First-principles data

Task: estimate the revPBE+D3(BJ) result for neutral interstitial aluminum in NiAs-type aluminum arsenide (As-rich environment, 72 atoms per supercell) (remark: doubtful: it includes the strain energy of another functional's geometry).
Answer: formation energy 1.13 eV